Q: What does binary-encounter-Bethe (BEB) theory on G0W0 levels//ωB97X-D3(BJ) give for gaseous TeS (name: tellurium monosulfide) (remark: not checked against measurements)?
A: The total electron-impact ionization cross section at 70 eV is 9.32 Å², the total electron-impact ionization cross section at 100 eV is 8.45 Å², the total electron-impact ionization cross section at 200 eV is 6.07 Å², the total electron-impact ionization cross section at 500 eV is 3.29 Å² and the total electron-impact ionization cross section at 1000 eV is 1.93 Å².

Q: What does binary-encounter-Bethe (BEB) theory on G0W0 levels//ωB97X-D3(BJ) give for gaseous B(SMe)3 (name: tris(methanethiolato)borane) (remark: not checked against measurements)?
A: The total electron-impact ionization cross section at 70 eV is 23.6 Å², the total electron-impact ionization cross section at 100 eV is 22.3 Å², the total electron-impact ionization cross section at 200 eV is 16.9 Å², the total electron-impact ionization cross section at 500 eV is 9.55 Å² and the total electron-impact ionization cross section at 1000 eV is 5.70 Å².

Task: estimate the binary-encounter-Bethe (BEB) theory on G0W0 levels//ωB97X-D3(BJ) result for gaseous AlMe3(SMe2) (name: (dimethyl sulfide)trimethylaluminium) (remark: not checked against measurements).
Answer: total electron-impact ionization cross section at 70 eV 23.8 Å², total electron-impact ionization cross section at 100 eV 22.6 Å², total electron-impact ionization cross section at 200 eV 17.3 Å², total electron-impact ionization cross section at 500 eV 9.85 Å² and total electron-impact ionization cross section at 1000 eV 5.89 Å²

Q: What does binary-encounter-Bethe (BEB) theory on Hartree-Fock orbitals with an ωB97M-V threshold give for gaseous BMe2(Me-amd) (name: (N,N'-dimethylacetamidinato)dimethylborane) (remark: not checked against measurements)?
A: The total electron-impact ionization cross section at 70 eV is 21.8 Å², the total electron-impact ionization cross section at 100 eV is 21.3 Å², the total electron-impact ionization cross section at 200 eV is 17.0 Å², the total electron-impact ionization cross section at 500 eV is 9.97 Å² and the total electron-impact ionization cross section at 1000 eV is 6.04 Å².

Task: estimate the binary-encounter-Bethe (BEB) theory on G0W0 levels//ωB97X-D3(BJ) result for gaseous MoCl3(OiPr) (name: trichloro(isopropoxo)molybdenum) (remark: not checked against measurements).
Answer: total electron-impact ionization cross section at 70 eV 25.3 Å², total electron-impact ionization cross section at 100 eV 24.6 Å², total electron-impact ionization cross section at 200 eV 19.4 Å², total electron-impact ionization cross section at 500 eV 11.4 Å² and total electron-impact ionization cross section at 1000 eV 6.88 Å²

Task: estimate the binary-encounter-Bethe (BEB) theory on G0W0 levels//ωB97X-D3(BJ) result for gaseous Ru(CO)3(PF3) (name: tricarbonyl(trifluorophosphine)ruthenium) (remark: not checked against measurements).
Answer: total electron-impact ionization cross section at 70 eV 20.3 Å², total electron-impact ionization cross section at 100 eV 20.8 Å², total electron-impact ionization cross section at 200 eV 17.9 Å², total electron-impact ionization cross section at 500 eV 11.3 Å² and total electron-impact ionization cross section at 1000 eV 7.04 Å²

Q: What does binary-encounter-Bethe (BEB) theory on G0W0 levels//ωB97X-D3(BJ) give for gaseous IrO(OH)2 (name: dihydroxooxoiridium) (remark: not checked against measurements)?
A: The total electron-impact ionization cross section at 70 eV is 11.3 Å², the total electron-impact ionization cross section at 100 eV is 11.4 Å², the total electron-impact ionization cross section at 200 eV is 9.65 Å², the total electron-impact ionization cross section at 500 eV is 5.99 Å² and the total electron-impact ionization cross section at 1000 eV is 3.71 Å².

Task: estimate the binary-encounter-Bethe (BEB) theory on G0W0 levels//ωB97X-D3(BJ) result for gaseous TeCl(NHMe) (name: chloro(methylamido)tellurium) (remark: not checked against measurements).
Answer: total electron-impact ionization cross section at 70 eV 14.5 Å², total electron-impact ionization cross section at 100 eV 13.7 Å², total electron-impact ionization cross section at 200 eV 10.4 Å², total electron-impact ionization cross section at 500 eV 5.90 Å² and total electron-impact ionization cross section at 1000 eV 3.53 Å²

Q: What does binary-encounter-Bethe (BEB) theory on G0W0 levels//ωB97X-D3(BJ) give for gaseous Zr(SiH3)(NMe2)3 (name: tris(dimethylamido)(silyl)zirconium) (remark: not checked against measurements)?
A: The total electron-impact ionization cross section at 70 eV is 36.6 Å², the total electron-impact ionization cross section at 100 eV is 35.1 Å², the total electron-impact ionization cross section at 200 eV is 27.3 Å², the total electron-impact ionization cross section at 500 eV is 15.8 Å² and the total electron-impact ionization cross section at 1000 eV is 9.51 Å².

Task: estimate the binary-encounter-Bethe (BEB) theory on G0W0 levels//ωB97X-D3(BJ) result for gaseous TiCp2Me2 (name: bis(cyclopentadienyl)dimethyltitanium) (remark: not checked against measurements).
Answer: total electron-impact ionization cross section at 70 eV 35.9 Å², total electron-impact ionization cross section at 100 eV 34.6 Å², total electron-impact ionization cross section at 200 eV 27.1 Å², total electron-impact ionization cross section at 500 eV 15.8 Å² and total electron-impact ionization cross section at 1000 eV 9.54 Å²

Task: estimate the binary-encounter-Bethe (BEB) theory on G0W0 levels//ωB97X-D3(BJ) result for gaseous SiMe2(CF3) (name: dimethyl(trifluoromethyl)silicon) (remark: not checked against measurements).
Answer: total electron-impact ionization cross section at 70 eV 13.9 Å², total electron-impact ionization cross section at 100 eV 14.0 Å², total electron-impact ionization cross section at 200 eV 11.8 Å², total electron-impact ionization cross section at 500 eV 7.26 Å² and total electron-impact ionization cross section at 1000 eV 4.49 Å²

Q: What does binary-encounter-Bethe (BEB) theory on G0W0 levels//ωB97X-D3(BJ) give for gaseous SnBrI2 (name: bromodiiodotin) (remark: not checked against measurements)?
A: The total electron-impact ionization cross section at 70 eV is 19.2 Å², the total electron-impact ionization cross section at 100 eV is 17.4 Å², the total electron-impact ionization cross section at 200 eV is 12.5 Å², the total electron-impact ionization cross section at 500 eV is 6.77 Å² and the total electron-impact ionization cross section at 1000 eV is 3.97 Å².

Task: estimate the binary-encounter-Bethe (BEB) theory on G0W0 levels//ωB97X-D3(BJ) result for gaseous Sc(iPr)Cl2 (name: dichloro(isopropyl)scandium) (remark: not checked against measurements).
Answer: total electron-impact ionization cross section at 70 eV 19.6 Å², total electron-impact ionization cross section at 100 eV 18.8 Å², total electron-impact ionization cross section at 200 eV 14.6 Å², total electron-impact ionization cross section at 500 eV 8.46 Å² and total electron-impact ionization cross section at 1000 eV 5.09 Å²